{"formula": "tin bismuth tantalum oxide (Sn₂BiTaO₆)", "sg": "Pmm2, No. 25", "xc": "mBJ", "conduction-band effective mass [m_e]": 1.03}
{"formula": "Mo2SSe3", "sg": "P-3m1", "case": "+1.6% biaxial strain in the (0001) plane", "xc": "PBE+D3(BJ)", "volume [Å³/atom]": 20}
{"formula": "yttrium scandium aluminum oxide (Y₂ScAlO₆)", "sg": "I4/m, No. 87", "case": "at 4 GPa", "xc": "r2SCAN", "calculated smallest direct gap [eV]": 3.919}
{"formula": "half-Heusler BiPtY", "case": "uniaxial ε_[111] = +2%, ε_⊥ = 0", "xc": "HSEsol", "calculated bandgap [eV]": 0.0}
{"formula": "Al₃SbAs₂", "sg": "P3m1, No. 156", "case": "+6.75% [112̄0]/[11̄00] shear strain", "xc": "LDA", "calculated bandgap [eV]": 0.3}
{"formula": "titanium tantalum hafnium silicide (Ti₂TaHfSi₄)", "sg": "Pmmm, No. 47", "xc": "PBE", "DOS within ~0.2 eV of E_F [states/eV per atom]": 0.543}
{"formula": "BaPtBi", "sg": "P-6m2", "case": "at 2 GPa", "xc": "r2SCAN", "DOS within ~0.2 eV of E_F [states/eV per atom]": 0.621, "mean Fermi velocity ⟨v_F⟩ [10⁵ m/s]": 4.528}
{"formula": "CsLaNF", "sg": "R3m", "case": "+1.5% uniaxial strain along [11-20]", "xc": "PBE", "volume [Å³/atom]": 23}
{"formula": "ordered Sc₀.₅In₀.₅N", "sg": "P4/mmm, No. 123", "case": "uniaxial strain ∥ [110]: +1%", "xc": "LAK", "remark": "doubtful", "reciprocal of the direction-averaged inverse hole effective mass [m_e]": 0.621}
{"formula": "ordered Ta₀.₅Nb₀.₅Mo", "sg": "C2/m, No. 12", "xc": "revTPSS", "calculated bandgap [eV]": 0.0}
{"formula": "trigonal Se", "sg": "P3221", "case": "-1.6% biaxial strain in the (0001) plane", "xc": "PET-MAD-S 1.6+D3(BJ) (machine-learned potential)", "remark": "doubtful: it relaxed to a cell whose proportions differ from the given one's by over 8%", "lowest optical phonon frequency at Γ (imaginary shown as negative) [1/cm]": 98.87}
{"formula": "barium lead tin oxide (Ba₂PbSnO₆)", "sg": "P4/mmm, No. 123", "case": "-0.5% biaxial strain parallel to (001)", "xc": "LDA", "calculated bandgap [eV]": 0.0}
{"formula": "ordered PtNiGe₀.₅Si₁.₅", "sg": "Pm, No. 6", "xc": "PET-OMat-S (machine-learned potential)", "remark": "without LO-TO splitting", "maximum zone-center phonon frequency (no LO-TO splitting) [1/cm]": 382}
{"formula": "MgBrI", "sg": "P3m1, No. 156", "case": "uniaxial strain ∥ [112̄0]: -1.6%", "xc": "PBE+D3(BJ)", "lowest optical phonon frequency at Γ (imaginary shown as negative) [1/cm]": 78.03}
{"formula": "Mg₂AsI", "sg": "R3m, No. 160", "case": "at 2 GPa", "xc": "HSE06@PBE", "calculated smallest direct gap [eV]": 1.597}
{"formula": "Zr2Sn2SSe7", "case": "sheet, +2.4% uniaxial strain in its plane, at right angles to a shortest lattice vector", "xc": "PBEsol", "workfunction [eV]": 5.9}
{"formula": "CoNiSi4", "sg": "R-3m", "xc": "r2SCAN", "remark": "doubtful: it includes the strain energy of another functional's geometry", "formation energy [eV per atom]": -0.4}
{"formula": "vanadium niobium nitride (VNb₂N₃)", "sg": "P6̄m2, No. 187", "case": "same cell size and shape as VW₂N₃", "xc": "LDA", "DOS within ~0.2 eV of E_F [states/eV per atom]": 0.137}
{"formula": "TaHfCN", "sg": "P3m1, No. 156", "xc": "r2SCAN", "DOS within ~0.2 eV of E_F [states/eV per atom]": 0.618, "mean Fermi velocity ⟨v_F⟩ [10⁵ m/s]": 3.221}
{"formula": "VOCl", "case": "sheet, -1% biaxial strain in its plane", "xc": "r2SCAN", "EA [eV]": 5.6}
{"formula": "silver fluoride (AgF₂)", "sg": "P2₁/c, No. 14", "xc": "r2SCAN+rVV10", "remark": "doubtful: it includes the strain energy of another functional's geometry", "formation energy [eV per atom]": -1.3, "experiment": "AgF2 (Pbca): formation enthalpy = -86 kcal/mol (298 K)"}
{"formula": "ordered Si₀.₅Ge₀.₅", "sg": "Cm, No. 8", "xc": "PET-OMAD-S (machine-learned potential)", "Hill shear modulus [GPa]": 44.93, "VRH-averaged elastic modulus E [GPa]": 112.7}
{"formula": "hafnium ruthenium molybdenum nitride (HfRuMoN₃)", "sg": "I4mm, No. 107", "case": "at 16 GPa", "xc": "PBEsol", "ΔV/V [%]": -6.967}
{"formula": "yttrium iodide (YI₃)", "sg": "P3̄1m, No. 162", "xc": "PBE+D3(BJ)", "remark": "without LO-TO splitting", "maximum zone-center phonon frequency (no LO-TO splitting) [1/cm]": 190}
{"formula": "ordered MoSe₀.₅Te₁.₅", "sg": "P3m1, No. 156", "case": "+0.5% biaxial strain parallel to (0001)", "xc": "rev-vdW-DF2", "out-of-plane strain normal to (0001) [%]": -0.225}
{"formula": "ZrMoO6", "sg": "Pmm2", "case": "-2% biaxial strain in the (100) plane", "xc": "PBEsol", "calculated bandgap [eV]": 0.0}
{"formula": "PbHgSSe", "sg": "P4/mmm", "xc": "MACE-MPA-0 (machine-learned potential)", "lowest optical phonon frequency at Γ (imaginary shown as negative) [1/cm]": -50.68}
{"formula": "ScGe₂SbS₅", "case": "isolated sheet, both in-plane lattice constants changed by +0.5%", "xc": "PBE", "strain energy E_s [meV per atom]": 0.288, "mean normal membrane stress (tension positive) [N/m]": 0.910}
{"formula": "half-Heusler MgLiP", "xc": "PBEsol", "remark": "without LO-TO splitting", "maximum zone-center phonon frequency (no LO-TO splitting) [1/cm]": 348}
{"formula": "MoReS3Se", "sg": "P3m1", "case": "+1% biaxial strain in the (0001) plane", "xc": "PBE+D3(BJ)", "out-of-plane strain normal to (0001) [%]": -0.842}
{"formula": "copper thallium selenide (Cu₂TlSe₂)", "sg": "I4/mmm, No. 139", "case": "uniaxial strain ∥ [100]: +3%", "xc": "PBE", "DOS within ~0.2 eV of E_F [states/eV per atom]": 0.537, "strain energy E_s [meV per atom]": 3.024, "applied uniaxial stress (σ > 0 for tension) [GPa]": 1.638}
{"formula": "GeBi2Te4", "case": "sheet", "xc": "r2SCAN", "EA [eV]": 4.2}